We ran PBEsol+DMFT at 600 K with a fixed double counting, paramagnetic on hexagonal Fe4MoTa (space group P6_3mc) (double counting: fixed, bands: pbesol, kelvin: 600) and found that its paramagnet's gap by DMFT is 0.0 eV, its mass enhancement by DMFT is 1.87, its electronic heat capacity coefficient γ by DMFT, per formula unit is 38.7 mJ/(mol K²), its paramagnet's largest lasting local moment along one axis by DMFT is 0.83 μB and its largest instantaneous local moment along one axis by DMFT is 2.01 μB. We ran r2SCAN+DMFT at 600 K with a fixed double counting, paramagnetic on monoclinic Fe6SiB (space group P2_1/m) (double counting: fixed, bands: r2scan, kelvin: 600) and found that its paramagnet's gap by DMFT is 0.0 eV, its paramagnet's largest lasting local moment along one axis by DMFT is 1.60 μB and its largest instantaneous local moment along one axis by DMFT is 2.25 μB. We ran r2SCAN+DMFT at 600 K with a fixed double counting, paramagnetic on tetragonal In2RhCo3Ti2 (space group P4/nmm) (double counting: fixed, bands: r2scan, kelvin: 600) and found that its paramagnet's gap by DMFT is 0.0 eV, its paramagnet's largest lasting local moment along one axis by DMFT is 0.48 μB and its largest instantaneous local moment along one axis by DMFT is 1.56 μB. When orthorhombic Fe6Mn2Ta (space group Imm2) is calculated with r2SCAN+DMFT at 600 K with a fixed double counting, paramagnetic, the paramagnet's gap by DMFT is 0.0 eV, the largest instantaneous local moment along one axis by DMFT is 3.63 μB and the paramagnet's largest lasting local moment along one axis by DMFT is 3.43 μB. We ran r2SCAN+DMFT at 600 K with a fixed double counting, paramagnetic on orthorhombic In3Pd2Co4Zr2Li (space group Immm) (double counting: fixed, bands: r2scan, kelvin: 600) and found that its paramagnet's gap by DMFT is 0.0 eV, its paramagnet's largest lasting local moment along one axis by DMFT is 0.50 μB and its largest instantaneous local moment along one axis by DMFT is 1.49 μB. When Mn9FeZnAl4B10 (space group Amm2) (double counting: fixed, bands: r2scan, kelvin: 600) is calculated with r2SCAN+DMFT at 600 K with a fixed double counting, paramagnetic, the paramagnet's gap by DMFT is 0.0 eV, the paramagnet's largest lasting local moment along one axis by DMFT is 0.78 μB and the largest instantaneous local moment along one axis by DMFT is 1.92 μB. We ran r2SCAN+DMFT at 600 K with a fixed double counting, paramagnetic on trigonal VHf4C3P2 (space group P-3m1) (double counting: fixed, bands: r2scan, kelvin: 600) and found that its paramagnet's gap by DMFT is 0.0 eV, its mass enhancement by DMFT is 1.32, its electronic heat capacity coefficient γ by DMFT, per formula unit is 11.3 mJ/(mol K²), its paramagnet's largest lasting local moment along one axis by DMFT is 0.50 μB and its largest instantaneous local moment along one axis by DMFT is 1.92 μB. We ran PBEsol+DMFT at 600 K, paramagnetic on Li2NiMn2AlO8 (space group C2/m) (double counting: following, bands: pbesol, kelvin: 600) and found that its paramagnet's gap by DMFT is 0.6 eV, its paramagnet's largest lasting local moment along one axis by DMFT is 2.96 μB and its largest instantaneous local moment along one axis by DMFT is 3.16 μB. We ran r2SCAN+DMFT at 600 K with a fixed double counting, paramagnetic on Sc2FeRh (space group Fm-3m) (double counting: fixed, bands: r2scan, kelvin: 600) and found that its paramagnet's gap by DMFT is 0.0 eV, its mass enhancement by DMFT is 1.20, its electronic heat capacity coefficient γ by DMFT, per formula unit is 7.4 mJ/(mol K²), its paramagnet's largest lasting local moment along one axis by DMFT is 0.27 μB and its largest instantaneous local moment along one axis by DMFT is 1.59 μB. We ran PBEsol+DMFT at 600 K with a fixed double counting, paramagnetic on rhombohedral Be3Mn (space group R-3m) and found that its paramagnet's gap by DMFT is 0.0 eV, its mass enhancement by DMFT is 3.82, its electronic heat capacity coefficient γ by DMFT, per formula unit is 41.3 mJ/(mol K²), its largest instantaneous local moment along one axis by DMFT is 2.60 μB and its paramagnet's largest lasting local moment along one axis by DMFT is 1.85 μB. We ran PBEsol+DMFT at 600 K with a fixed double counting, paramagnetic on rhombohedral TiC6 (space group R-3m) (double counting: fixed, bands: pbesol, kelvin: 600) and found that its paramagnet's gap by DMFT is 0.0 eV, its mass enhancement by DMFT is 3.41, its electronic heat capacity coefficient γ by DMFT, per formula unit is 34.1 mJ/(mol K²), its paramagnet's largest lasting local moment along one axis by DMFT is 1.06 μB and its largest instantaneous local moment along one axis by DMFT is 1.76 μB. We ran PBEsol+DMFT at 600 K with a fixed double counting, paramagnetic on tetragonal AlGa6Mn6Si5 (space group P4mm) (double counting: fixed, bands: pbesol, kelvin: 600) and found that its paramagnet's gap by DMFT is 0.0 eV, its mass enhancement by DMFT is 2.58, its electronic heat capacity coefficient γ by DMFT, per formula unit is 28.7 mJ/(mol K²), its paramagnet's largest lasting local moment along one axis by DMFT is 1.41 μB and its largest instantaneous local moment along one axis by DMFT is 2.35 μB. When TaNb7Mn16Sn8 (space group F-43m) is calculated with r2SCAN+DMFT at 600 K with a fixed double counting, paramagnetic, the paramagnet's gap by DMFT is 0.0 eV, the largest instantaneous local moment along one axis by DMFT is 2.53 μB and the paramagnet's largest lasting local moment along one axis by DMFT is 1.64 μB. We ran r2SCAN+DMFT at 600 K with a fixed double counting, paramagnetic on rhombohedral MnHf8B18 (space group R-3m) (double counting: fixed, bands: r2scan, kelvin: 600) and found that its paramagnet's gap by DMFT is 0.0 eV, its lasting local moment by DMFT is 2.76 μB and its instantaneous local moment by DMFT is 3.16 μB. We ran r2SCAN+DMFT at 600 K with a fixed double counting, paramagnetic on tetragonal Pd5Co4 (space group I4/mmm) (double counting: fixed, bands: r2scan, kelvin: 600) and found that its paramagnet's gap by DMFT is 0.0 eV, its paramagnet's largest lasting local moment along one axis by DMFT is 1.64 μB and its largest instantaneous local moment along one axis by DMFT is 1.90 μB. When rhombohedral GaNi6Co (space group R-3m) (double counting: fixed, bands: pbesol, kelvin: 600) is calculated with PBEsol+DMFT at 600 K with a fixed double counting, paramagnetic, the paramagnet's gap by DMFT is 0.0 eV, the mass enhancement by DMFT is 2.00, the electronic heat capacity coefficient γ by DMFT, per formula unit is 72.0 mJ/(mol K²), the paramagnet's largest lasting local moment along one axis by DMFT is 1.02 μB and the largest instantaneous local moment along one axis by DMFT is 1.70 μB.